Calculated properties

compound & case & theory & remark & thermodynamic threshold energy at 0 K [eV] \\
\hline
gas-phase dissociative ionization e⁻ + MoCpCl2 → MoCl2⁺ + Cp + 2 e⁻ & - & CCSD(T)//ωB97X-D3(BJ) & not checked against measurements & 12.57 \\
the gas-phase dissociative electron attachment e⁻ + AsCl2(hmds) → AsCl(hmds)⁻ + Cl & hmds: bis(trimethylsilyl)amido & B2GP-PLYP-D3(BJ)//ωB97X-D3(BJ) & not checked against measurements & 1.65 \\
gas-phase dissociative ionization e⁻ + W(CO)5(PMe3) → W(CO)5 + PMe3⁺ + 2 e⁻ & - & ωB97M-V//ωB97X-D3(BJ) & not checked against measurements & 10.06 \\
electron attachment to an isolated TaF$_{4}$(NiPr$_{2}$) molecule with dissociation into neutral TaF$_{4}$ and the NiPr$_{2}$⁻ anion & - & r2SCAN-D4//ωB97X-D3(BJ) & not checked against measurements & 3.00 \\
gas-phase ion-pair formation e⁻ + Nb(NMe2) → Nb⁻ + NMe2⁺ (rearranged) + e⁻ & - & CCSD(T)//ωB97X-D3(BJ) & not checked against measurements; an atom's spin-orbit lowering may be too small & 8.45 \\
gas-phase DEA channel SiCl$_{2}$(py) + e⁻ → SiCl$_{2}$⁻ + py & py: pyridine & CCSD(T)//ωB97X-D3(BJ) & not checked against measurements & -0.12 \\
ligand-anion loss from Pd(NH$_{2}$)(acac) by dissociative electron attachment in the gas phase, forming acac⁻ and neutral Pd(NH$_{2}$) & acac: acetylacetonato & r2SCAN-D4//ωB97X-D3(BJ) & not checked against measurements & 0.49 \\
electron attachment to an isolated AsCl$_{2}$(NiPr$_{2}$) molecule with dissociation into neutral AsCl$_{2}$ and the NiPr$_{2}$⁻ anion & - & B2GP-PLYP-D3(BJ)//ωB97X-D3(BJ) & not checked against measurements & 1.87 \\
gas-phase dissociative electron capture by AsH$_{2}$(hmds) giving AsH$_{2}$⁻ and a neutral hmds radical & hmds: bis(trimethylsilyl)amido & B2GP-PLYP-D3(BJ)//ωB97X-D3(BJ) & not checked against measurements & 1.87 \\
gas-phase dissociative ionization e⁻ + MnCp(CO)(SMe2) → MnCp(CO)⁺ + Me2S + 2 e⁻ & - & r2SCAN-D4//ωB97X-D3(BJ) & not checked against measurements & 7.51 \\
gas-phase dissociative ionization e⁻ + Cr(acac) → Cr + acac⁺ (rearranged) + 2 e⁻ & acac: acetylacetonato & CCSD(T)//ωB97X-D3(BJ) & not checked against measurements & 12.01 \\
the gas-phase dissociative ionization e⁻ + MnCp(CO)(NCMe) → Mn(CO)(NCMe)⁺ (rearranged) + Cp + 2 e⁻ & NCMe: acetonitrile & PBE0-D3(BJ)//ωB97X-D3(BJ) & not checked against measurements; a ground state's spin is unsure & 8.36 \\
reaction WF$_{2}$Cl$_{4}$(g) + e⁻ → WFCl$_{4}$⁺(g) + F(g) + 2e⁻ & - & CCSD(T)//ωB97X-D3(BJ) & not checked against measurements; some of this molecule's thresholds have a large triples correction & 12.55 \\
gas-phase dissociative electron attachment e⁻ + Hf(NMe2)3(OAc) → Hf(NMe2)3⁻ + OAc & - & PBE0-D3(BJ)//ωB97X-D3(BJ) & not checked against measurements & 5.50 \\
gas-phase ion-pair formation e⁻ + guan → (CH3)2CHNCNCH(CH3)2⁻ + NMe2⁺ (rearranged) + e⁻ & parent molecule: the neutral radical of the N,N'-diisopropyl-2-dimethylamidoguanidinato ligand & r2SCAN-D4//ωB97X-D3(BJ) & not checked against measurements & 6.94 \\
ion-pair production in the gas phase (e + Cr(CO)$_{5}$(NH$_{3}$) → CO⁺ + Cr(CO)$_{4}$(NH$_{3}$)⁻ + e) & - & ωB97M-V//ωB97X-D3(BJ) & not checked against measurements & 14.69 \\